With GGA-PBEsol, we obtain for Mg₃P₂ (112̄0) (space group P3̄m1) (t_film = 10.3 Å) a mean distance to the nearest neighbour of 2.553 Å, a distance between the film's outermost nuclei of 8.478 Å and a shortest distance between two atoms of 2.500 Å.
Calculations on Zn₄CdMgO₆ (010) (space group Cm) (t_film = 5.0 Å) with GGA-PBE yield a mean distance to the nearest neighbour of 1.930 Å, a distance between the film's outermost nuclei of 3.708 Å and a shortest distance between two atoms of 1.870 Å.